First-principles data

vdW-DF2 run on atomic S adsorbed on TiN(111), with a full layer of NH in the places of the next N, areal density of adsorbates: 1.08 nm⁻² (remark: an idealized termination; a bond of the surface opens) finished: shortest bond from adsorbate S to surface Ti = 2.15 Å